Relaxed structures from a DFT study of these cases:
- an O vacancy with added F near the interface of amorphous Al2O3 on monolayer WSe2
- an O vacancy near the interface of amorphous Al2O3 on monolayer WSe2

They can include metastable forms and reference structures, such as a clean host or a free molecule. Learned potentials proposed many of the starting structures, and made any amorphous part.

A periodic cell (Al64FH8O99Se32W16, net moment 1 μB), relaxed in HSE06+D3(BJ):
220
Lattice="13.1978 0 0 0 11.4296 0 0 0 19.3007" pbc="T T T"
Se 8.884 4.189 1.547
Se 3.949 7.014 1.535
Se 7.25 7.025 1.527
Se 5.596 9.892 1.532
Se 8.909 9.898 1.547
Se 0.682 1.283 1.634
Se 3.942 1.31 1.571
Se 7.256 1.317 1.552
Se 10.566 1.299 1.599
Se 2.298 4.159 1.568
Se 5.597 4.159 1.552
Se 12.221 4.194 1.576
Se 0.653 7.044 1.569
Se 10.556 7.053 1.566
Se 2.296 9.893 1.559
Se 12.201 9.906 1.572
W 2.326 0.343 3.249
W 5.605 0.36 3.205
W 8.891 0.358 3.221
W 0.66 3.221 3.244
W 3.952 3.219 3.222
W 7.253 3.22 3.208
W 10.546 3.254 3.172
W 2.313 6.07 3.205
W 5.605 6.073 3.192
W 8.895 6.09 3.198
W 12.199 6.092 3.221
W 0.654 8.947 3.219
W 3.954 8.922 3.185
W 7.242 8.929 3.177
W 10.551 8.945 3.222
W 12.208 0.346 3.262
Se 3.964 7.024 4.841
Se 7.245 7.035 4.844
Se 5.597 9.875 4.838
Se 8.877 9.879 4.845
Se 0.672 1.314 4.893
Se 3.975 1.314 4.879
Se 7.238 1.321 4.866
Se 10.534 1.274 4.919
Se 2.31 4.178 4.885
Se 5.609 4.178 4.862
Se 8.899 4.179 4.851
Se 12.185 4.179 4.873
Se 0.664 7.031 4.85
Se 10.537 7.035 4.869
Se 2.329 9.853 4.87
Se 12.184 9.882 4.903
H 1.295 7.574 7.038
Al 10.547 0.273 7.182
H 1.554 11.417 7.396
H 9.531 6.178 7.465
O 12.184 0.514 7.772
F 9.384 1.451 7.909
H 7.225 8.027 7.877
O 6.873 8.944 7.865
O 9.582 10.35 7.882
O 1.401 10.598 7.891
O 1.372 1.986 7.971
O 9.436 5.385 7.992
O 1.258 7.654 8.005
O 4.143 7.293 8.129
O 6.814 6.02 8.207
O 6.71 0.181 8.29
O 7.105 3.249 8.289
O 11.964 6.063 8.298
O 12.057 8.997 8.315
O 4.33 1.745 8.402
O 11.786 3.309 8.372
Al 12.917 2.072 8.511
O 4.358 4.516 8.528
Al 7.864 10.366 8.463
Al 5.172 8.712 8.551
O 4.21 10.161 8.596
Al 5.402 3.124 8.721
Al 12.784 7.434 8.732
Al 12.932 10.545 8.728
Al 10.961 4.748 8.838
Al 7.931 4.859 8.836
Al 5.285 6.109 8.943
Al 5.112 0.235 8.977
Al 2.632 7.234 9.028
Al 2.637 1.85 9.089
Al 8.343 2.26 9.07
Al 10.568 9.541 9.166
Al 2.408 10.182 9.38
O 9.339 3.613 9.548
O 2.18 5.737 9.781
O 5.775 7.83 9.908
O 11.504 10.832 9.912
O 9.886 8.178 9.961
O 2.746 0.349 10.062
Al 3.449 4.526 10.117
O 0.749 9.929 10.076
O 2.885 8.547 10.205
O 8.373 10.262 10.161
O 13.142 1.611 10.268
O 2.471 3.057 10.407
O 7.849 1.49 10.52
O 5.461 3.102 10.504
O 0.022 7.32 10.494
O 4.813 5.628 10.646
O 5.171 0.426 10.723
O 7.594 4.886 10.667
O 10.673 5.403 10.673
Al 0.939 5.867 11.116
Al 11.971 0.579 11.219
Al 8.639 8.803 11.221
O 0.052 4.319 11.281
Al 9.251 4.344 11.253
Al 10.79 7.143 11.327
Al 8.629 0.11 11.473
Al 6.252 1.648 11.46
Al 0.887 2.654 11.522
Al 13.178 9.129 11.452
Al 5.992 4.545 11.563
Al 5.784 7.595 11.591
Al 3.577 0.449 11.682
O 10.259 0.806 11.731
O 11.508 8.709 11.888
O 9.138 7.28 12.003
Al 3.003 8.526 12
O 6.969 8.801 12.061
O 10.436 3.349 12.174
Al 11.73 4.575 12.207
O 12.677 10.714 12.343
O 2.054 6.024 12.413
O 3.646 10.197 12.412
O 7.136 0.332 12.527
O 9.134 9.955 12.541
O 1.898 0.84 12.572
O 6.647 3.103 12.626
O 6.446 6.224 12.608
O 4.384 7.641 12.65
O 1.335 8.711 12.576
O 12.589 1.727 12.689
O 11.711 6.318 12.704
O 4.313 1.724 12.798
O 4.565 4.584 13.016
O 1.803 3.303 13.056
O 8.742 4.961 13.117
Al 8.108 6.591 13.16
Al 10.883 9.874 13.172
Al 10.608 1.803 13.271
Al 0.361 0.385 13.529
Al 2.642 4.949 13.677
Al 7.401 9.497 13.667
O 8.762 2.075 13.825
O 12.225 4.134 13.85
Al 5.022 6.271 13.789
Al 2.763 1.808 13.888
Al 5.221 3.025 13.887
Al 7.952 3.619 13.864
Al 7.538 0.871 14.133
Al 3.976 10.237 14.144
O 10.839 11.389 14.113
Al 11.834 6.954 14.326
Al 1.211 8.853 14.314
Al 0.496 3.401 14.375
O 7.918 7.873 14.363
O 10.995 8.561 14.462
O 5.617 9.826 14.617
O 6.573 4.161 14.832
O 3.582 6.03 14.796
O 0.538 10.425 14.755
O 7.957 10.75 14.802
O 3.36 0.312 14.874
O 0.977 1.729 14.877
O 6.162 1.656 14.915
O 3.69 3.048 14.931
O 2.913 8.967 14.855
O 11.007 2.199 15.025
O 1.428 4.772 15.006
O 0.243 7.532 14.969
Al 11.242 3.943 15.351
O 5.87 6.779 15.427
O 11.143 5.828 15.513
Al 10.683 0.533 15.786
O 9.455 4.074 15.944
Al 7.594 7.498 16.106
O 12.842 3.495 16.241
Al 10.601 8.816 16.196
Al 4.412 6.288 16.308
O 9.002 1.079 16.45
Al 5.803 10.03 16.398
Al 6.639 4.58 16.527
Al 3.247 0.394 16.642
O 12.294 0.408 16.583
O 9.43 7.581 16.562
O 9.958 10.353 16.585
Al 0.243 10.462 16.573
Al 8.274 10.801 16.558
Al 6.114 1.641 16.689
Al 0.329 1.753 16.693
Al 3.65 3.341 16.684
Al 0.932 4.694 16.687
Al 9.685 5.812 16.697
Al 3.069 8.837 16.667
Al 0.235 7.69 16.793
O 7.203 9.086 16.812
O 7.789 5.847 16.876
O 12.199 8.947 16.943
Al 8.988 2.715 17.012
O 4.863 4.658 16.961
O 1.391 9.054 17.026
O 4.109 10.261 16.961
O 6.63 0.03 17.081
O 1.551 0.392 17.108
O 4.367 1.743 17.146
O 7.174 2.987 17.227
O 2.052 3.479 17.312
O 3.782 7.466 17.326
O 0.456 6.146 17.462
O 10.223 2.795 18.239
O 10.492 5.398 18.203
H 11.758 2.307 18.327
H 11.4 5.702 18.269
O 12.755 2.13 18.397
H 10.396 3.753 18.412
H 13.12 2.856 18.915

A periodic cell (Al64FH8O99Se32W16, charge +1), relaxed in HSE06+D3(BJ):
220
Lattice="13.1978 0 0 0 11.4296 0 0 0 19.3007" pbc="T T T"
Se 0.492 0.776 1.646
Se 3.774 0.789 1.613
Se 7.08 0.799 1.622
Se 2.116 3.641 1.622
Se 5.43 3.639 1.623
Se 8.726 3.664 1.65
Se 0.459 6.502 1.627
Se 3.771 6.488 1.593
Se 7.08 6.498 1.61
Se 2.119 9.358 1.611
Se 5.423 9.366 1.601
Se 8.727 9.369 1.618
Se 12.022 9.368 1.625
Se 10.38 0.808 1.683
Se 12.01 3.685 1.684
Se 10.37 6.53 1.664
W 3.776 8.391 3.246
W 0.479 2.698 3.297
W 3.772 2.691 3.274
W 7.079 2.698 3.29
W 10.369 2.741 3.318
W 2.126 5.551 3.265
W 5.421 5.553 3.263
W 8.715 5.567 3.298
W 12.024 5.577 3.316
W 0.473 8.405 3.274
W 7.068 8.406 3.257
W 10.372 8.433 3.294
W 2.143 11.261 3.278
W 5.423 11.271 3.267
W 8.693 11.253 3.29
W 12.063 11.25 3.295
Se 0.513 0.791 4.928
Se 3.784 0.79 4.93
Se 7.052 0.793 4.936
Se 10.378 0.782 4.898
Se 2.135 3.656 4.937
Se 5.415 3.653 4.927
Se 0.495 6.505 4.938
Se 3.773 6.497 4.911
Se 7.051 6.517 4.926
Se 2.146 9.339 4.908
Se 8.693 9.343 4.925
Se 5.408 9.353 4.902
Se 12.038 9.354 4.944
Se 8.702 3.673 4.961
Se 12.04 3.67 4.967
Se 10.364 6.534 4.95
H 1.382 8.332 7.148
H 1.608 0.058 7.326
Al 10.563 0.518 7.337
H 9.562 6.308 7.462
O 12.239 0.68 7.718
O 9.614 10.537 7.827
F 9.378 1.677 7.879
O 1.413 2.134 7.925
H 7.257 8.156 7.928
O 6.919 9.08 7.879
O 1.433 10.698 7.857
O 9.457 5.509 7.979
O 1.278 7.83 7.966
O 4.171 7.45 8.09
O 6.847 6.198 8.217
O 6.741 0.325 8.276
O 7.126 3.421 8.284
O 11.987 6.197 8.271
O 12.079 9.154 8.3
O 4.365 1.898 8.372
O 11.793 3.433 8.35
Al 12.974 2.241 8.493
O 4.384 4.675 8.508
Al 5.197 8.866 8.527
Al 7.892 10.514 8.452
O 4.236 10.315 8.563
Al 5.422 3.281 8.714
Al 12.804 7.576 8.696
Al 12.961 10.697 8.709
Al 10.985 4.885 8.836
Al 7.954 5.026 8.843
Al 5.307 6.27 8.939
Al 5.138 0.386 8.956
Al 2.657 7.397 8.983
Al 2.672 2.002 9.056
Al 8.339 2.44 9.097
Al 10.58 9.697 9.151
Al 2.442 10.33 9.371
O 9.37 3.76 9.559
O 2.188 5.902 9.727
O 11.507 11.032 9.842
O 5.77 7.982 9.897
O 9.92 8.311 9.922
O 2.78 0.502 10.03
Al 3.456 4.695 10.089
O 0.771 10.094 10.056
O 8.47 10.41 10.125
O 13.19 1.757 10.233
O 2.913 8.698 10.178
O 2.498 3.213 10.369
O 7.871 1.62 10.516
O 5.5 3.239 10.491
O 0.043 7.465 10.459
O 4.832 5.766 10.633
O 5.205 0.558 10.7
O 7.626 5.038 10.663
O 10.716 5.546 10.655
Al 0.969 6.017 11.089
Al 12.013 0.737 11.195
Al 8.697 8.943 11.203
O 0.095 4.461 11.255
Al 9.29 4.5 11.258
Al 10.847 7.283 11.299
Al 0.023 9.269 11.429
Al 8.674 0.256 11.465
Al 6.265 1.782 11.464
Al 0.933 2.799 11.504
Al 6.015 4.686 11.553
Al 5.83 7.751 11.579
Al 3.616 0.587 11.657
O 10.303 0.959 11.711
O 11.541 8.866 11.84
O 9.196 7.421 11.983
Al 3.048 8.663 11.973
O 7.026 8.951 12.026
O 10.484 3.497 12.166
Al 11.783 4.715 12.196
O 12.719 10.861 12.305
O 2.115 6.153 12.365
O 3.687 10.335 12.381
O 7.175 0.461 12.517
O 1.953 0.983 12.543
O 1.377 8.842 12.546
O 9.184 10.102 12.517
O 6.694 3.244 12.612
O 6.491 6.378 12.589
O 4.429 7.789 12.636
O 12.649 1.875 12.653
O 11.778 6.465 12.673
O 4.379 1.862 12.768
O 1.862 3.444 13.03
O 4.621 4.727 13.008
O 8.787 5.105 13.101
Al 8.156 6.737 13.139
Al 10.93 10.017 13.149
Al 10.652 1.947 13.257
Al 0.413 0.525 13.496
Al 7.445 9.645 13.644
Al 2.699 5.095 13.653
O 8.813 2.213 13.806
Al 7.999 3.754 13.841
O 12.285 4.274 13.835
Al 5.076 6.422 13.777
Al 2.823 1.947 13.863
Al 5.278 3.169 13.881
O 10.894 0.101 14.088
Al 7.588 1.009 14.119
Al 4.032 10.37 14.112
Al 11.892 7.089 14.302
O 7.972 8.02 14.338
Al 1.266 8.989 14.288
Al 0.558 3.541 14.352
O 11.055 8.698 14.43
O 5.676 9.963 14.584
O 0.59 10.562 14.719
O 3.423 0.45 14.841
O 1.033 1.864 14.845
O 6.634 4.295 14.824
O 3.636 6.171 14.783
O 2.968 9.104 14.826
O 8.014 10.889 14.784
O 6.217 1.795 14.904
O 3.746 3.18 14.915
O 0.301 7.665 14.941
O 11.071 2.335 15.004
O 1.484 4.912 14.983
Al 11.307 4.076 15.343
O 5.928 6.924 15.409
O 11.2 5.962 15.485
Al 10.741 0.669 15.765
O 9.532 4.198 15.958
Al 7.656 7.634 16.082
O 12.91 3.62 16.235
Al 10.66 8.95 16.167
Al 4.475 6.423 16.295
O 9.065 1.213 16.436
Al 5.866 10.165 16.367
Al 6.711 4.707 16.519
O 9.494 7.712 16.541
Al 0.303 10.592 16.539
Al 8.335 10.935 16.536
Al 3.314 0.528 16.608
O 12.353 0.54 16.562
Al 3.13 8.968 16.637
O 10.018 10.486 16.562
Al 6.179 1.776 16.678
Al 0.391 1.872 16.65
Al 3.719 3.482 16.668
Al 0.998 4.835 16.668
Al 9.754 5.942 16.681
Al 0.293 7.825 16.762
O 7.265 9.222 16.791
O 4.936 4.795 16.948
O 7.854 5.982 16.859
O 12.259 9.083 16.913
O 4.172 10.393 16.93
Al 9.066 2.84 17.025
O 1.45 9.188 16.995
O 6.691 0.163 17.064
O 1.618 0.522 17.069
O 4.429 1.878 17.131
O 7.244 3.117 17.229
O 2.135 3.652 17.31
O 3.839 7.601 17.313
O 0.503 6.283 17.442
O 10.595 5.51 18.167
H 11.505 5.816 18.203
O 10.302 2.886 18.263
O 12.919 2.22 18.404
H 11.931 2.412 18.374
H 10.491 3.842 18.416
H 0.143 2.926 18.904

A periodic cell (Al64FH8O99Se32W16, charge -1), relaxed in HSE06+D3(BJ):
220
Lattice="13.1978 0 0 0 11.4296 0 0 0 19.3007" pbc="T T T"
Se 7.407 1.75 1.541
Se 5.751 4.594 1.533
Se 9.042 4.601 1.539
Se 0.802 7.482 1.547
Se 4.1 7.46 1.524
Se 7.397 7.46 1.5
Se 10.707 7.48 1.534
Se 2.447 10.339 1.542
Se 5.745 10.328 1.514
Se 9.064 10.345 1.52
Se 10.72 1.713 1.596
Se 4.096 1.756 1.56
Se 2.444 4.6 1.558
Se 12.366 4.607 1.552
Se 12.337 10.357 1.557
Se 0.824 1.74 1.652
W 7.403 9.367 3.142
W 2.479 0.788 3.235
W 5.756 0.792 3.19
W 9.056 0.793 3.217
W 0.8 3.679 3.24
W 4.107 3.665 3.208
W 7.403 3.655 3.193
W 10.708 3.658 3.167
W 2.463 6.512 3.189
W 5.757 6.508 3.172
W 9.043 6.521 3.167
W 12.346 6.516 3.193
W 0.796 9.395 3.185
W 4.104 9.367 3.172
W 10.689 9.384 3.205
W 12.333 0.785 3.277
Se 5.765 4.62 4.849
Se 9.057 4.611 4.824
Se 0.804 7.481 4.818
Se 4.119 7.469 4.822
Se 7.404 7.473 4.816
Se 10.684 7.459 4.839
Se 2.466 10.302 4.845
Se 5.762 10.307 4.822
Se 10.673 1.7 4.943
Se 0.82 1.761 4.888
Se 4.13 1.756 4.863
Se 7.389 1.754 4.853
Se 2.462 4.625 4.873
Se 12.325 4.618 4.869
Se 9.064 10.345 4.864
Se 12.285 10.32 4.919
Al 10.549 0.095 7.036
H 1.26 7.522 7.034
H 1.663 10.759 7.097
H 9.473 6.066 7.498
O 12.155 0.382 7.813
H 7.207 7.954 7.815
F 9.356 1.275 7.925
O 6.831 8.855 7.863
O 9.558 10.198 7.9
O 1.397 10.344 7.921
O 1.32 1.934 8.01
O 9.386 5.273 8.023
O 1.22 7.456 8.006
O 4.109 7.16 8.142
O 6.768 5.871 8.206
O 6.69 0.085 8.314
O 7.066 3.111 8.294
O 11.897 5.951 8.323
O 12.048 8.873 8.317
O 4.291 1.609 8.414
O 11.744 3.195 8.395
Al 12.864 1.944 8.519
O 4.317 4.378 8.533
Al 7.853 10.267 8.463
Al 5.15 8.576 8.559
O 4.194 10.027 8.626
Al 5.364 2.987 8.723
Al 12.753 7.304 8.733
Al 12.911 10.426 8.735
Al 10.911 4.622 8.849
Al 7.885 4.717 8.842
Al 5.247 5.97 8.946
Al 5.086 0.109 8.993
Al 8.317 2.107 9.047
Al 2.595 7.09 9.033
Al 2.589 1.714 9.09
Al 10.553 9.416 9.155
Al 2.394 10.037 9.411
O 9.29 3.48 9.55
O 2.147 5.601 9.807
O 5.755 7.692 9.913
O 9.858 8.068 9.973
O 11.489 10.672 9.951
O 2.714 0.218 10.07
Al 3.414 4.383 10.122
O 0.728 9.839 10.107
O 2.846 8.401 10.22
O 8.311 10.147 10.178
O 13.096 1.494 10.293
O 2.445 2.916 10.433
O 7.818 1.381 10.53
O 5.422 2.977 10.51
O 13.189 7.205 10.498
O 5.136 0.309 10.741
O 7.551 4.76 10.675
O 10.624 5.275 10.689
O 4.771 5.497 10.651
Al 0.9 5.752 11.128
Al 11.929 0.452 11.226
Al 8.599 8.688 11.218
O 0.015 4.204 11.294
Al 9.205 4.208 11.252
Al 10.746 7.024 11.33
Al 6.226 1.532 11.459
Al 0.852 2.536 11.521
Al 13.13 9.022 11.454
Al 8.587 11.423 11.473
Al 5.952 4.422 11.566
Al 5.745 7.477 11.598
Al 3.535 0.333 11.689
O 10.217 0.679 11.738
O 11.471 8.581 11.909
O 9.092 7.164 12.004
Al 2.951 8.389 12.015
O 6.926 8.683 12.066
O 10.391 3.223 12.183
Al 11.682 4.456 12.206
O 2.003 5.93 12.436
O 3.595 10.074 12.416
O 12.622 10.592 12.372
O 7.098 0.213 12.534
O 1.849 0.725 12.581
O 6.603 2.985 12.636
O 6.403 6.104 12.614
O 1.285 8.598 12.585
O 9.088 9.831 12.553
O 12.533 1.603 12.713
O 11.668 6.198 12.707
O 4.345 7.519 12.658
O 4.26 1.607 12.813
O 4.516 4.465 13.022
O 1.757 3.192 13.065
O 8.699 4.845 13.12
Al 8.065 6.474 13.161
Al 10.846 9.764 13.174
Al 10.568 1.679 13.278
Al 0.315 0.271 13.54
Al 2.592 4.837 13.687
Al 7.378 9.387 13.661
O 8.714 1.96 13.835
Al 4.98 6.148 13.793
Al 2.715 1.694 13.896
Al 5.173 2.908 13.891
Al 7.914 3.509 13.882
O 12.178 4.017 13.851
Al 7.491 0.757 14.139
Al 3.926 10.121 14.148
O 10.774 11.276 14.121
Al 11.789 6.848 14.323
Al 1.162 8.74 14.321
Al 0.448 3.29 14.382
O 7.87 7.756 14.364
O 10.952 8.454 14.47
O 5.566 9.716 14.623
O 6.522 4.053 14.835
O 3.539 5.914 14.801
O 0.497 10.311 14.766
O 7.908 10.638 14.813
O 3.309 0.195 14.883
O 6.115 1.543 14.921
O 0.933 1.617 14.885
O 3.643 2.933 14.941
O 2.865 8.85 14.861
O 10.952 2.088 15.037
O 1.382 4.659 15.018
O 0.195 7.42 14.978
Al 11.191 3.833 15.347
O 5.823 6.662 15.437
O 11.092 5.718 15.502
Al 10.627 0.421 15.792
O 9.388 3.974 15.912
Al 7.544 7.39 16.108
O 12.792 3.383 16.238
Al 10.555 8.71 16.202
Al 4.361 6.173 16.314
Al 5.753 9.922 16.4
O 8.951 0.97 16.462
Al 6.588 4.477 16.529
O 12.244 0.287 16.565
O 9.378 7.477 16.554
O 9.907 10.243 16.594
Al 0.194 10.347 16.582
Al 8.224 10.691 16.571
Al 3.194 0.279 16.651
Al 6.063 1.531 16.695
Al 0.27 1.635 16.691
Al 3.6 3.228 16.693
Al 0.88 4.577 16.701
Al 9.639 5.711 16.685
Al 3.021 8.723 16.673
Al 0.186 7.579 16.804
O 7.151 8.976 16.818
O 7.743 5.739 16.88
O 12.151 8.837 16.95
Al 8.933 2.617 16.995
O 4.813 4.545 16.966
O 1.343 8.942 17.034
O 4.06 10.146 16.968
O 1.498 0.279 17.114
O 4.316 1.627 17.149
O 6.579 11.35 17.086
O 7.122 2.882 17.22
O 2.005 3.369 17.322
O 3.725 7.348 17.328
O 0.399 6.032 17.466
O 10.172 2.743 18.202
O 10.472 5.328 18.18
H 11.389 5.609 18.227
H 11.695 2.228 18.315
O 12.679 1.991 18.37
H 10.346 3.7 18.38
H 13.106 2.586 18.995

A periodic cell (Al64H8O100Se32W16), relaxed in r2SCAN+rVV10:
220
Lattice="13.1978 0 0 0 11.4296 0 0 0 19.3007" pbc="T T T"
Se 0.526 0.765 1.628
Se 3.813 0.777 1.589
Se 7.124 0.788 1.603
Se 2.154 3.626 1.601
Se 5.47 3.623 1.603
Se 8.765 3.648 1.638
Se 0.496 6.487 1.606
Se 3.811 6.469 1.567
Se 7.123 6.479 1.586
Se 10.409 6.516 1.648
Se 2.156 9.344 1.582
Se 5.463 9.353 1.568
Se 8.771 9.36 1.593
Se 12.059 9.359 1.604
Se 10.42 0.796 1.656
Se 12.043 3.671 1.674
W 3.817 8.376 3.227
W 7.106 8.392 3.239
W 0.52 2.685 3.292
W 3.81 2.678 3.267
W 7.117 2.683 3.288
W 10.405 2.715 3.319
W 2.165 5.536 3.257
W 5.461 5.539 3.254
W 8.756 5.552 3.296
W 12.062 5.564 3.313
W 0.512 8.392 3.263
W 10.412 8.418 3.285
W 2.181 11.246 3.266
W 8.743 11.245 3.283
W 12.091 11.243 3.292
W 5.464 11.255 3.254
Se 0.549 0.776 4.935
Se 3.824 0.774 4.935
Se 7.094 0.772 4.945
Se 10.416 0.77 4.935
Se 2.174 3.643 4.946
Se 5.453 3.641 4.938
Se 0.533 6.493 4.945
Se 3.813 6.486 4.914
Se 7.091 6.508 4.931
Se 2.188 9.323 4.905
Se 5.446 9.336 4.899
Se 8.73 9.328 4.921
Se 8.742 3.654 4.978
Se 12.077 3.654 4.979
Se 10.405 6.523 4.962
Se 12.077 9.343 4.95
H 1.456 8.311 7.192
H 1.67 11.358 7.247
Al 10.548 0.463 7.504
H 9.573 6.346 7.503
O 12.284 0.621 7.691
O 9.737 10.296 7.706
H 7.481 8.503 7.766
O 7.006 9.353 7.801
O 1.471 10.617 7.839
O 1.4 2.154 7.902
O 9.49 5.503 7.955
O 1.366 7.744 7.973
O 9.113 1.172 8.105
O 6.896 6.146 8.139
O 4.26 7.519 8.085
O 6.632 0.442 8.308
O 11.732 3.343 8.296
O 7.114 3.409 8.297
O 12.069 6.093 8.301
O 12.166 9.049 8.306
O 4.309 1.946 8.383
Al 8.061 10.9 8.363
Al 12.958 2.191 8.459
O 4.423 4.733 8.508
Al 5.346 8.949 8.484
O 4.24 10.312 8.588
Al 5.416 3.299 8.692
Al 12.892 7.483 8.704
Al 12.99 10.636 8.678
Al 10.979 4.822 8.818
Al 7.977 4.983 8.809
Al 5.387 6.316 8.887
Al 5.068 0.422 8.982
Al 2.761 7.373 9.005
Al 2.632 2.022 9.062
Al 8.33 2.362 9.068
Al 10.617 9.575 9.069
Al 2.473 10.303 9.376
O 9.369 3.729 9.512
O 2.295 5.883 9.786
O 5.944 8.02 9.825
O 11.496 10.972 9.78
O 9.869 8.27 9.889
O 2.754 0.502 10.02
Al 3.587 4.652 10.144
O 0.79 10.085 10.057
O 8.459 10.498 10.084
O 13.174 1.746 10.22
O 2.943 8.682 10.207
O 2.487 3.217 10.393
O 5.359 3.354 10.509
O 0.106 7.444 10.469
O 7.803 1.736 10.6
O 10.694 5.527 10.642
O 4.916 5.897 10.632
O 5.149 0.619 10.726
O 7.635 5.027 10.652
Al 11.982 0.703 11.143
Al 1.022 5.998 11.088
Al 8.608 8.973 11.117
Al 9.28 4.451 11.219
O 0.09 4.467 11.253
Al 10.766 7.276 11.282
Al 8.621 0.298 11.436
Al 0.014 9.236 11.408
Al 6.209 1.821 11.503
Al 0.919 2.801 11.498
Al 5.803 7.697 11.509
Al 6.043 4.744 11.565
Al 3.57 0.607 11.667
O 10.283 0.943 11.684
O 11.514 8.85 11.796
O 9.128 7.452 11.954
Al 3.033 8.664 11.995
O 6.962 8.952 12.01
O 10.478 3.483 12.151
Al 11.762 4.729 12.178
O 12.687 10.846 12.283
O 2.083 6.201 12.428
O 3.653 10.354 12.4
O 7.124 0.453 12.537
O 9.128 10.096 12.494
O 1.92 0.999 12.551
O 12.614 1.867 12.648
O 6.651 3.286 12.629
O 6.487 6.369 12.617
O 4.431 7.801 12.635
O 1.357 8.859 12.559
O 11.708 6.471 12.67
O 4.347 1.892 12.795
O 1.839 3.463 13.048
O 4.571 4.767 13.017
O 8.792 5.112 13.121
Al 8.153 6.748 13.148
Al 10.886 10.01 13.107
Al 10.643 1.938 13.232
Al 0.369 0.517 13.484
Al 7.448 9.663 13.6
Al 2.685 5.119 13.684
O 8.785 2.216 13.793
O 12.263 4.292 13.831
Al 5.057 6.469 13.795
Al 2.789 1.965 13.888
Al 5.244 3.207 13.901
Al 7.986 3.772 13.863
O 10.863 0.092 14.076
Al 7.561 1.011 14.131
Al 4.007 10.385 14.129
Al 11.861 7.088 14.295
O 7.959 8.037 14.346
Al 1.238 8.991 14.296
Al 0.535 3.562 14.359
O 11.023 8.702 14.413
O 5.641 9.972 14.617
O 0.557 10.567 14.728
O 6.608 4.317 14.85
O 3.617 6.204 14.816
O 7.993 10.888 14.792
O 3.391 0.465 14.866
O 6.192 1.813 14.922
O 1.004 1.881 14.86
O 3.716 3.21 14.945
O 2.94 9.113 14.851
O 11.046 2.337 14.991
O 1.461 4.928 15.015
O 0.272 7.664 14.954
Al 11.274 4.08 15.336
O 5.906 6.962 15.441
O 11.171 5.968 15.491
Al 10.708 0.672 15.755
O 9.493 4.198 15.96
Al 7.63 7.649 16.09
Al 10.629 8.96 16.153
O 12.867 3.634 16.251
Al 4.455 6.445 16.329
O 9.029 1.222 16.432
Al 5.832 10.164 16.395
Al 8.304 10.933 16.547
Al 3.284 0.537 16.638
O 12.315 0.549 16.568
Al 6.688 4.715 16.551
O 9.472 7.721 16.552
O 9.993 10.495 16.565
Al 0.266 10.598 16.553
Al 6.149 1.783 16.697
Al 0.357 1.881 16.658
Al 3.688 3.5 16.702
Al 0.958 4.843 16.694
Al 9.727 5.949 16.687
Al 3.097 8.978 16.666
Al 0.256 7.83 16.777
O 7.244 9.231 16.821
O 7.831 5.993 16.884
O 12.222 9.092 16.913
Al 9.038 2.842 17.039
O 4.912 4.812 16.983
O 1.414 9.193 17.021
O 4.138 10.403 16.97
O 6.66 0.169 17.083
O 1.583 0.526 17.087
O 4.398 1.892 17.159
O 7.218 3.123 17.259
O 2.096 3.659 17.343
O 3.809 7.614 17.358
O 0.454 6.29 17.474
O 10.58 5.497 18.165
H 11.49 5.817 18.212
O 10.298 2.878 18.259
O 12.899 2.217 18.412
H 11.901 2.408 18.378
H 10.492 3.839 18.417
H 0.118 2.939 18.902
